First-principles data

α-quartz SiO$_{2}$, defect pair of a fluorine interstitial and boron on the silicon site, charge -1, spin 1/2, about C1 symmetry, nucleus: F with 1 Si at 1.64 Å, part of the defect, 2.36 Å from the atom with the most spin
functional: r²SCAN on HSE06 geometries
remark: in a test radical the isotropic part was over 25% off the all-electron value
isotropic ¹⁹F hyperfine coupling constant: 3.33 MHz
axial component b of the fluorine-19 hyperfine interaction (A∥ = a$_{iso}$ + 2b): 11.7 MHz